Within PBE0-D3(BJ)//ωB97X-D3(BJ), gaseous RhCl2 (remark: the doublet is spin-contaminated, so the true gap may be twice this) is found to have an energy of the doublet relative to the quartet of 37.6 kJ/mol.
Within r2SCAN-D4//PBE0-D3(BJ), gaseous RhI2 (remark: a ground state's spin is unsure) is found to have an energy of the doublet relative to the quartet of 20.5 kJ/mol.